A W dopant on a Si site in Si₂CN₄ in Aea2 was studied in HSE06, where its distance between W and its nearest neighbor N in the +2 charge state equals 1.83 angstrom, its off-centre displacement of the W atom at charge +2 equals 0.07 angstrom, its distance between W and its nearest neighbor N in the +1 charge state equals 1.88 angstrom, its off-centre displacement of the W atom at charge +1 equals 0.17 angstrom, its distance between W and its nearest neighbor N in the 0 charge state equals 1.91 angstrom and its off-centre displacement of the W atom at charge 0 equals 0.28 angstrom.